Calculated properties

## Cs2 Sr2 Te3 (R-3m)
vdW-DF-cx results
net spin moment: 0.00 Bohr magnetons per atom

## Mg1 O3 Zn2 (P63mc)
HSE06 hybrid DFT results
net spin moment: 0.00 Bohr magnetons per atom

## As1 Ga3 S3 (Pmn21)
r2SCAN+rVV10 results
net spin moment: 0.00 Bohr magnetons per atom

## Ba1 Bi1 O3 (R3)
r2SCAN meta-GGA results
net spin moment: 0.00 Bohr magnetons per atom

## MgCd3Te4 (Amm2)
r2SCAN+rVV10 results
net spin moment: 0.00 Bohr magnetons per atom

## ThZr3S8 (P-3m1)
r2SCAN+D4 results
net spin moment: 0.00 Bohr magnetons per atom

## Rb3Nb8O12 (P4mm)
r2SCAN meta-GGA results
remark: the magnetic order is undecided
net spin moment: 0.01 Bohr magnetons per atom

## N1 O1 Re3 (P-3m1)
r2SCAN meta-GGA results
net spin moment: 0.00 Bohr magnetons per atom

## BaC3F (P-3m1)
r2SCAN meta-GGA results
net spin moment: 0.00 Bohr magnetons per atom

## Ac7 Ba1 Sb5 Se1 Te2 (R3m)
r2SCAN+rVV10 results
net spin moment: 0.00 Bohr magnetons per atom

## La3ScO (Pm-3m)
r2SCAN+rVV10 results
net spin moment: 0.00 Bohr magnetons per atom

## As2 Mg1 Zr1 (P-3m1)
r2SCAN meta-GGA results
net spin moment: 0.00 Bohr magnetons per atom

## O3 Sc1 Sm1 (Pnma)
r2SCAN meta-GGA results
remark: 4f moments left out
net spin moment: 0.00 Bohr magnetons per atom

## Ni2 P5 Si1 (C2/m)
r2SCAN meta-GGA results
net spin moment: 0.00 Bohr magnetons per atom

## Ga2 S3 (I-42d)
r2SCAN meta-GGA results
net spin moment: 0.00 Bohr magnetons per atom

## As1 B17 N18 (P3m1)
HSE06+D3 results
net spin moment: 0.00 Bohr magnetons per atom

## Co8O9 (P3m1)
r2SCAN+U results
net spin moment: 0.00 Bohr magnetons per atom

## Cu1 Mo1 O56 Ti15 Y15 (C2)
r2SCAN meta-GGA results
net spin moment: 0.00 Bohr magnetons per atom

## Al16 Ni2 Pd5 Sc6 (I4/mmm)
r2SCAN meta-GGA results
remark: the magnetic order is undecided
net spin moment: 0.10 Bohr magnetons per atom

## C6 Nb3 Ta4 (R3)
r2SCAN meta-GGA results
net spin moment: 0.00 Bohr magnetons per atom

## Au1 Sc16 Se32 Sr7 (C2/m)
HSEsol results
net spin moment: 0.00 Bohr magnetons per atom

## Cs1 N4 Ta1 W1 (I-4)
r2SCAN+rVV10 results
net spin moment: 0.00 Bohr magnetons per atom

## Lu16Ti15SbO56 (R-3m)
r2SCAN meta-GGA results
net spin moment: 0.00 Bohr magnetons per atom

## Al1 N2 Sn2 Ti4 (P-6m2)
r2SCAN meta-GGA results
net spin moment: 0.00 Bohr magnetons per atom

## N2 Nb1 Sc1 (P63/mmc)
HSEsol results
net spin moment: 0.00 Bohr magnetons per atom

## RaTm2Se4 (Pnma)
r2SCAN meta-GGA results
remark: 4f moments left out
net spin moment: 0.00 Bohr magnetons per atom

## strontium hexaaluminate (SrAl12O19)
r2SCAN meta-GGA results
net spin moment: 0.00 Bohr magnetons per atom

## MnBe (Pm-3m)
r2SCAN meta-GGA results
net spin moment: 1.39 Bohr magnetons per atom

## Ga1 Ir4 Nb3 (I4/mmm)
BEEF-vdW results
net spin moment: 0.00 Bohr magnetons per atom

## Mo1 S4 Zn3 (P-42m)
HSE06 hybrid DFT results
remark: the magnetic order is undecided
net spin moment: 0.00 Bohr magnetons per atom

## Cu7 N16 Ta7 Tc1 Zn1 (C2/m)
r2SCAN meta-GGA results
remark: the magnetic order is undecided
net spin moment: 0.09 Bohr magnetons per atom

## Al3 Ge1 Te2 (P3m1)
r2SCAN meta-GGA results
net spin moment: 0.00 Bohr magnetons per atom